First-principles data

Calculations on TlSO2F in P2_1/m with r2SCAN yield a formation energy of -1.48 eV/atom.

With optB88-vdW, we obtain for AuPt3La in Imm2 (remark: doubtful: it includes the strain energy of another functional's geometry) a formation energy of -0.57 eV/atom.

With HSE06, we obtain for Zn3MgO4 in Cmcm (remark: doubtful: it includes the strain energy of another functional's geometry) a formation energy of -1.81 eV/atom.

With HSE06, we obtain for In3AgSb2Te2 in P-4m2 a formation energy of -0.31 eV/atom.

With MACE-MPA-0 (machine-learned potential), we obtain for cubic cesium silver iron chloride (remark: not the ground state) a formation energy of -1.33 eV/atom.

Calculations on an ultrathin sheet of GaIn3Se3S in Pmc2_1 (1L) with PET-OMat-S+D3(BJ) (machine-learned potential) yield a formation energy of -0.46 eV/atom.

With optB88-vdW, we obtain for Cs2MgZnAg2S4 in C222 a formation energy of -1.08 eV/atom.

Calculations on Nb3Ti3GeSi2 in P-62m with r²SCAN+D3(BJ) yield a formation energy of -0.72 eV/atom.

With HSE06, we obtain for K2CsAt3 in P-3m1 a formation energy of -1.74 eV/atom.

With r2SCAN, we obtain for InAgMg2Se4 in Cm a formation energy of -0.98 eV/atom.

With r²SCAN+D3(BJ)-ATM, we obtain for an ultrathin sheet of TaZr3S8 in R-3m (1L) a formation energy of -1.63 eV/atom.

With optB86b-vdW, we obtain for Mo3Ta4 in C2/m (remark: doubtful: it includes the strain energy of another functional's geometry) a formation energy of -0.16 eV/atom.

Calculations on ZnHf5 in Cmmm with PET-OMat-S (machine-learned potential) yield a formation energy of -0.02 eV/atom.

Calculations on Ca8Pd6CuAg in Fmm2 with r2SCAN yield a formation energy of -0.57 eV/atom.

Calculations on Al2ScY3N6 in C2/m with HSE06 yield a formation energy of -1.47 eV/atom.

Calculations on PbSnO3 (lead metastannate) in I4/mcm with r2SCAN yield a formation energy of -1.60 eV/atom.

With r2SCAN, we obtain for Sn2InPd3 in Cmcm a formation energy of -0.50 eV/atom.

With optB86b-vdW, we obtain for GaZr6Sb2 in P-62m (remark: doubtful: it includes the strain energy of another functional's geometry) a formation energy of -0.66 eV/atom.

With PET-OMat-S (machine-learned potential), we obtain for Hf3PdCoSi4 in Cm a formation energy of -0.73 eV/atom.

Calculations on Sb3Se2S in P1 with HSE06+D3(BJ) (remark: doubtful: it includes the strain energy of another functional's geometry) yield a formation energy of -0.12 eV/atom.

Calculations on an ultrathin sheet of SnHf2S5Se in Cm (1L) with rVV10 yield a formation energy of -1.12 eV/atom.

Calculations on CuAg2Co in R3m with PBEsol yield a formation energy of 0.26 eV/atom.

Calculations on PdFr2Br6 in Fm-3m with r²SCAN+D3(BJ)+SOC (remark: doubtful: it includes the strain energy of another functional's geometry) yield a formation energy of -1.33 eV/atom.

Calculations on Pt2TaZr3Ge4 in Cm with r2SCAN yield a formation energy of -0.77 eV/atom.